Compound & Space group & Case & Theory & Remark & Total energy with respect to the P3m1 configuration with 0% unlike-atom pairs [meV per atom] \\
\hline
WMo2S2Se2Te2 & P3m1 & P3m1 order with 8% unlike pairs & r2SCAN+rVV10 & doubtful: a label or description may not fit the structure that was computed & -1.037 \\